Simulation summary

LiSc2Te4 (C2/m) / r²SCAN+rVV10 / magnetization M: 0.00 Bohr magnetons per atom
LiMgZnBeScSe₅ (Pm, monoclinic) / r2SCAN / magnetization M: 0.00 Bohr magnetons per atom
Ti₃Te₂O₁₂ (P3̄, trigonal) / r2SCAN / magnetization M: 0.00 Bohr magnetons per atom
Mg₂Ti₁₈Al₄C₁₅ (C2/m, monoclinic) / r2SCAN / magnetization M: 0.00 Bohr magnetons per atom